SevenNet-l3i5 (machine-learned potential) predicts that Ag2TaNbO6 (P4/mmm, #123) has a mixing energy relative to AgTaO3 and AgNbO3 in the Pm-3m structure of -0.200 meV atom⁻¹.

r²SCAN+rVV10 predicts that Ag4TaNb3O12 (Im-3m, #229) (remark: doubtful: the cell and its end members may not have kept one structure) has a mixing energy relative to AgTaO3 and AgNbO3 in the Pm-3m structure of 0.257 meV atom⁻¹.

MS1 gives Ag4Ta3NbO12 (Im-3m) (remark: doubtful: it includes the strain energy of another functional's geometry) a mixing energy relative to AgTaO3 and AgNbO3 in the Pm-3m structure of 0.114 meV atom⁻¹.